DFT results

Task: estimate the r²SCAN result for the (001) surface of Sc5Co2Pd4Sn2Sb3 (space group I-4m2).
Answer: surface energy 1.20 J/m2

Task: estimate the r²SCAN result for the (110) surface of Ti8Tc3Ni5 (space group Pm-3m).
Answer: surface energy 2.16 J/m2

Task: estimate the r²SCAN result for the (001) facet of tetragonal Tc4WTaZr4C5 (space group P4mm, no. 99).
Answer: surface energy 1.63 J/m2

Q: What does r²SCAN give for the (114) facet of tetragonal Cd4MgPb2BaO8 (space group I4/mmm, no. 139)?
A: The surface energy is 0.37 J/m2.

Task: estimate the r²SCAN result for the (01-12) surface of Li3LaAs2 (space group P-3m1).
Answer: surface energy 0.71 J/m2

Q: What does r²SCAN+rVV10 give for the (201) facet of tetragonal Bi3FeCa8ON2 (space group P4/mmm, no. 123) (remark: perhaps lowered by a distortion)?
A: The surface energy is 0.81 J/m2.

Q: What does r²SCAN give for the (01-12) facet of rhombohedral Fe6SeO12 (space group R-3, no. 148)?
A: The surface energy is 0.98 J/m2.

Task: estimate the PBEsol result for the (10-11) facet of hexagonal CrTiGe (space group P-62m, no. 189).
Answer: surface energy 2.33 J/m2

Task: estimate the r²SCAN result for the (130) facet of orthorhombic Cu4MgY (space group Cmmm, no. 65).
Answer: surface energy 1.34 J/m2

Q: What does r²SCAN give for the (130) facet of orthorhombic AlFe24Ti6Si17 (space group Immm, no. 71) (spin-paired calculation)?
A: The surface energy is 2.55 J/m2.

Q: What does r²SCAN give for the (010) surface of Na2NiCoO4 (space group C2/c)?
A: The surface energy is 0.79 J/m2.

Q: What does r²SCAN+rVV10 give for the (112) surface of GaGe2Bi (space group I-42d)?
A: The surface energy is 0.68 J/m2.

Task: estimate the r²SCAN+rVV10 result for the (511) facet of cubic HgSe2 (space group Pa-3, no. 205) (remark: perhaps lowered by a distortion).
Answer: surface energy 0.34 J/m2

Task: estimate the r²SCAN result for the (001) facet of tetragonal MoVNaKO6 (space group P4/nmm, no. 129).
Answer: surface energy 0.58 J/m2

Q: What does r²SCAN+rVV10 give for the (511) facet of cubic SnSe2 (space group Pa-3, no. 205) (remark: perhaps lowered by a distortion)?
A: The surface energy is 0.28 J/m2.

Q: What does r²SCAN give for the (01-15) facet of rhombohedral W4TaC5 (space group R3m, no. 160)?
A: The surface energy is 3.17 J/m2.

Q: What does r²SCAN give for the (110) surface of NbV4CrAu2 (space group P-4m2)?
A: The surface energy is 2.40 J/m2.

Task: estimate the r²SCAN+rVV10 result for the (001) facet of tetragonal Mn2Nb (space group I4/mmm, no. 139).
Answer: surface energy 2.43 J/m2

Q: What does r²SCAN give for the (201) surface of L10 MnGa (space group P4/mmm)?
A: The surface energy is 1.37 J/m2.

Q: What does PBEsol give for the (101) surface of Nb2AsP (space group Pmn21)?
A: The surface energy is 1.75 J/m2.

Task: estimate the r²SCAN+U+rVV10 result for the (010) surface of CuMnVO4 (space group Pnma) (another cut) (remark: perhaps lowered by a distortion).
Answer: surface energy 0.72 J/m2

Task: estimate the r²SCAN result for the (11-20) facet of trigonal Co3Fe2Ge (space group P-3m1, no. 164).
Answer: surface energy 2.24 J/m2

Task: estimate the r²SCAN result for the (106) surface of Fe2Pd3CuAl6 (space group P4/mmm).
Answer: surface energy 1.55 J/m2

Q: What does r²SCAN+rVV10 give for the (10-14) facet of rhombohedral K3SbSe4 (space group R3c, no. 161) (remark: perhaps lowered by a distortion)?
A: The surface energy is 0.44 J/m2.